magnesium zinc oxide MgZnO2 in Pmc2_1, Nb incorporated on the Mg sublattice, an ordered alloy, in the growth that favours it most, with chemical potentials relative to the elements of -2.41 eV for Nb and -2.66 eV for Mg
functional: r2SCAN with HSE06 band edges
remark: the host itself is unstable; the chemical potentials are unsure; an unsure finite-size correction; not checked against measurements
E_f(q = +3, E_F = E_VBM): -6.19 eV
E_f(q = +2, E_F = E_VBM): -3.67 eV
ΔH_f (E_F = E_VBM + E_g/2): -0.39 eV

[Hf(C2O4)2(OH)(H2O)2]- (solvent: water), pentagonal bipyramidal, singlet, ligand bound by 4 carboxyl O; ligand, in any protonation state: oxalate
functional: ωB97M-V/SMD//B3LYP-D4 with no outer waters
smallest Wiberg bond index for carboxy O atoms bound to Hf: 0.46
maximum Hf–O(carboxyl) Wiberg bond index (WBI): 0.48
WBI of the Hf–O(hydroxide) bond: 0.95
minimum Hf–water Wiberg bond order: 0.32
largest Hf–O(water) Wiberg bond index: 0.36

wurtzite gallium mononitride in P6_3mc, defect pair of Mn incorporated on the Ga sublattice and Sc incorporated on the Ga sublattice, charge -1, spin 5/2, about Cs symmetry, nucleus: Ga with 4 N at 1.90 to 1.97 Å, 3.18 Å from the atom with the most spin, mean of 2 alike
functional: hybrid DFT (HSE06)
remark: the isotropic part lacks core polarization
⁶⁹Ga A-tensor eigenvalue of least magnitude: 6.45 MHz
⁶⁹Ga principal hyperfine coupling constant (second largest in magnitude): 7.23 MHz
⁶⁹Ga principal hyperfine coupling constant (largest in magnitude): 8.63 MHz

MoSi2 (C11b), (114)[1-10] symmetric tilt GB, W on Si site, substituting on the most open Si site, one solute atom per 0.81 nm²
functional: DFT (r2SCAN)
remark: not checked against measurements; the solute relaxes over 1 Å off that site
impurity segregation energy with respect to a substitutional lattice site in bulk MoSi2 (negative if bound): -2.40 eV